Formula, Symmetry, System, Functional, Remark, Highest phonon wavenumber at q = 0 (without LO–TO splitting) [cm-1]
BaEu4Mg, P4/mmm, -, PET-OMat-S (machine-learned potential), without LO-TO splitting, 172
Sc2IrCu, Fm-3m, +0.8% biaxial strain in the (110) plane, GGA-PBEsol, without LO-TO splitting, 268